Sr2CdAlBi4 (space group I-4m2) (-4.5% biaxial strain in the (001) plane) was studied in DFT (PBE), where its a-axis lattice constant equals 4.583 Å, its cell length c equals 23.41 Å, its volumetric mass density equals 7.772 g cm⁻³, its average nearest-neighbor distance equals 3.163 Å, its minimum first-shell distance around Bi equals 2.981 Å and its maximum first-shell bond length around bismuth equals 3.450 Å. Rb2InFeF6 (space group Fm-3m) was studied in PBE+U, where its a-axis lattice constant equals 9.137 Å. LiNbNCl (space group P-6m2) (+1.6% equibiaxial strain in (0001)) was studied in PBE+D3(BJ), where its a-axis lattice constant equals 3.107 Å, its cell length c equals 12.48 Å, its volumetric mass density equals 4.752 g cm⁻³, its average nearest-neighbor distance equals 2.251 Å, its minimum first-shell distance around Cl equals 2.573 Å and its maximum first-shell bond length around chlorine equals 2.573 Å. Within DFT (PBE), ordered SnSe0.75S0.25 (space group Pm-3m) is found to have an a-axis lattice constant of 6.005 Å, a volumetric mass density of 5.704 g cm⁻³, an average nearest-neighbor distance of 3.003 Å, a minimum first-shell distance around S of 3.003 Å and a maximum first-shell bond length around sulfur of 3.003 Å. Within DFT (PBEsol), Mg6AuAg (space group P4/mmm) (P4/mmm order with 33% unlike pairs) is found to have an a-axis lattice constant of 4.271 Å, a cell length c of 8.394 Å, a volumetric mass density of 4.888 g cm⁻³ and an average nearest-neighbor distance of 2.978 Å. Zn2HfSnO6 (space group R3) was studied in DFT (PBEsol), where its a-axis lattice constant equals 5.273 Å, its cell length c equals 14.18 Å, its volumetric mass density equals 7.646 g cm⁻³ and its average nearest-neighbor distance equals 2.000 Å. Within DFT (PBEsol), Ce2HfO6 (space group Immm) (+1% [100] uniaxial strain) is found to have an a-axis lattice constant of 3.782 Å, a length of lattice vector b of 5.269 Å, a cell length c of 11.08 Å, a volumetric mass density of 8.344 g cm⁻³, an average nearest-neighbor distance of 2.222 Å and a minimum first-shell distance around O of 2.177 Å. Cd3Zn2S4Se (space group R3m) was studied in DFT (PBE), where its a-axis lattice constant equals 4.080 Å, its cell length c equals 50.68 Å, its volumetric mass density equals 4.604 g cm⁻³ and its average nearest-neighbor distance equals 2.480 Å. Ge2SiN4 (space group P21/m) was studied in DFT (PBE), where its a-axis lattice constant equals 7.969 Å, its length of lattice vector b equals 3.057 Å, its cell length c equals 7.999 Å, its volumetric mass density equals 4.493 g cm⁻³, its average nearest-neighbor distance equals 1.795 Å and its interaxial angle β in the conventional cell equals 119.5 deg. AgAl (space group P-6m2) (+2% equibiaxial strain in (0001)) was studied in DFT (PBEsol), where its a-axis lattice constant equals 2.977 Å, its cell length c equals 4.308 Å, its volumetric mass density equals 6.775 g cm⁻³, its average nearest-neighbor distance equals 2.755 Å, its minimum first-shell distance around Al equals 2.755 Å and its maximum first-shell bond length around aluminum equals 2.977 Å. Within DFT (PBEsol), NiCu2Al (space group R-3m) (+2.25% [0001] uniaxial strain) is found to have an a-axis lattice constant of 2.593 Å, a cell length c of 24.89 Å, a volumetric mass density of 7.311 g cm⁻³, an average nearest-neighbor distance of 2.532 Å, a minimum first-shell distance around Cu of 2.512 Å and a maximum first-shell bond length around copper of 2.605 Å. Within r2SCAN+D3(BJ), ordered SnS1.25Se0.75 (space group Pm) (Pm ordered phase, 50% dissimilar pairs) is found to have an a-axis lattice constant of 6.437 Å, a length of lattice vector b of 3.724 Å, a cell length c of 12.16 Å, a volumetric mass density of 4.967 g cm⁻³, an average nearest-neighbor distance of 2.604 Å and an interaxial angle β in the conventional cell of 90.36 deg.